Compound, Symmetry, Case, Theory, Result
B1 HfN, -, "(0 0 1) facet, 4.5-Å-thick slab", PBE+rVV10L, density of states within about 0.2 eV of the Fermi level 0.479 states/eV per atom
NbTiGe₂, Cmmm, "(0 1 0) facet, 4.8-Å-thick slab", GGA-PBE, work function 3.78 eV